crystal & system & theory & remark & result \\
\hline
silicon nitride wet-etch step in which aqueous H3O⁺ breaks the Si-N bond of the model cluster Si(OH)3-NH2 by acid hydrolysis & microsolvated by 6 extra waters, 1 mol/L etchant, associative route & PBE0-D3(BJ)/SMD//B3LYP-D4 & this method missed its lab check; ωB97M-V's Si-N barriers are far below those from measured etch rates & ΔG‡ at 25 °C (maximum rise in G from the reactants or any prior minimum) 29.4 kJ/mol; common logarithm of the transition-state theory (TST) rate per bond per second in 1 molar etchant at 25 °C 7.6 \\
gas-phase DEA pathway of HfF(NH2) with HfF⁻ as the ionic fragment and NH2 as the neutral fragment & - & B2GP-PLYP-D3(BJ)//ωB97X-D3(BJ) & not checked against measurements; the spin-orbit correction may lower a closed shell slightly too much & reaction threshold energy from thermochemistry at 0 K 4.39 eV \\
gas-phase reaction InCpCl2 → InCpCl + Cl & - & ωB97M(2)//PBE0-D3(BJ) & not checked against measurements & bond dissociation enthalpy (BDE) at 298 K 362.9 kJ/mol \\
amorphous In-Ga-Zn oxide (In:Ga:Zn = 1:3:6) & O atom (bonded to 1 Ga and 3 Zn at 1.92 to 2.28 Å), defect-free, quenched sample 2 & LAK on r²SCAN geometries & such values missed their lab check; a learned potential made the glass; the sign means little, as η is near 1 & C_Q(¹⁷O) 3.46 MHz \\
the gas-phase reaction dmbd → CH3C(CH2)CCH2 + CH3 & dmbd: 2,3-dimethylbutadiene & r²SCAN-D4//PBE0-D3(BJ) & - & molar enthalpy of reaction at 298 K 342.0 kJ/mol \\
loss of one I atom from adsorbed AlI4 to the surface, forming AlI3* and I*, on Al-terminated CuAl2(001) (θ phase) & - & optB88-vdW//rev-vdW-DF2 & this method puts whole depositions too far uphill; an adsorbate has partly split & ΔE_r (each adsorbed species calculated separately) -0.01 eV \\
oxygen interstitial in an amorphous HfO2 capacitor stack with TiN(111) electrodes and 5.2 additional O atoms per nm² & 1.3 Å from the outermost electrode layer at interface 2, areal density 8.6×10¹³ cm⁻² & hybrid DFT (HSE06) & one site in one model; the defect moves or rebonds away from this site; includes a wider rearrangement of the stack; run without spin; not checked against measurements & defect formation energy at the electrode Fermi level, referenced to O2 molecules -6.73 eV \\
the first transition state in the aqueous cleavage of the Si-N bond of Si(NHSiH3)2F-NHSiH3 (a cluster model of silicon nitride) by HF2⁻ & 3 further explicit waters, etchant at 1 mol/L, associative path; at this point: Si-F forms & B3LYP-D4/C-PCM & - & Si-N bond distance (bond to the leaving group) 1.729 Å; imaginary frequency magnitude 65 1/cm; internuclear distance of the nascent Si–F bond 2.534 Å; attack angle relative to the bond to the leaving group 81 degrees \\